| Compound | Case | Functional | Shortest bond from adsorbate C to surface Rh [Å] | Largest change in carbon-fluorine bond length on adsorption [Å] |
|---|---|---|---|---|
| adsorbed CF$_2$ on bare Rh(111) | coverage 1.01 per nm², intact | r2SCAN+rVV10 | 2.01 | 0.053 |